DFT results

TiNiCo4 (space group F-43m), on the lattice of TiIrCo4 by r²SCAN (remark: doubtful) → net spin moment 1.1 Bohr magnetons per atom
MgCd2AsClI2 (space group Pm) by EV93 → mean clamped-ion dielectric constant 4.617, static refractive index n(0) averaged over directions 2.149
Ga5AlP4Sb2 (space group Pmm2) by HSE06 → computed electronic band gap 1.0 eV
MgYNi2Bi2 (space group P-3m1) by HSE06 → incompressibility 84 GPa
NaBC (space group P63/mmc), -1.5% biaxial strain in the (0001) plane by r2SCANh → computed direct band gap 1.753 eV
Li7Zn (space group Fm-3m) by PBEsol → incompressibility 18 GPa
La2AgSn (space group Fm-3m) by rev-vdW-DF2 → volume per atom 30 Å³/atom
CaH4Se2Br2 (space group C2/m) by B3LYP → volume per atom 28 Å³/atom
Ca2InSbO6 (space group C2/m), +1.6% biaxial strain in the (100) plane by r²SCAN → a 9.678 angstrom, cell length b 5.739 angstrom, c lattice constant 5.712 angstrom, volumetric mass density 5.316 g/cm³, average nearest-neighbour interatomic distance 2.078 angstrom, minimum first-shell coordination distance d_min of O 1.987 angstrom
InGa2P2As (space group Cm), on the lattice of InGa2P2Sb by HSE06 → computed electronic band gap 1.1 eV
MgLaPt2Zn2 (space group P-3m1) by SevenNet-0 (machine-learned potential) → volume per atom 20 Å³/atom
AgInGeSe4 (space group I-4), +1.5% uniaxial strain along [001] by PBEsol (remark: without LO-TO splitting) → highest Γ-point phonon frequency 270 1/cm